First-principles data

Formula  Space group  Case  Theory  Single-atom spring constant k_max along the stiffest direction with all other atoms clamped [eV/Å²]  Intermediate principal value of the onsite force-constant tensor Φii (all other atoms clamped) [eV/Å²]  on-site force constant along the softest direction (all other atoms fixed) [eV/Å²]
c-Si  -  B-N pair (B_Si–N_Si), charge 0, C3v symmetry, atom: the defect's B, with 3 Si as neighbours  DFT (r2SCAN)  16.1  16.0  5.48
monoclinic HfO2  P2_1/c  S-Sr pair (S_O–Sr_Hf), charge +4, at a 3-fold site of O, C1 symmetry, atom: the defect's S, with 3 O, 3 Hf and 1 Sr as neighbours  DFT (r2SCAN)  50.2  44.7  36.8
low quartz (SiO2)  -  B-C pair (B_Si–C_O), charge +1, C1 symmetry, atom: the defect's C, with 1 O, 1 B and 1 Si as neighbours  DFT (r2SCAN)  58.9  31.8  15.2
4H-SiC  P6_3mc  B-N pair (B_Si–N_C), 4H polytype, charge 0, C3v symmetry, atom: the defect's B, with 3 C as neighbours  DFT (r2SCAN)  21.9  21.5  10.6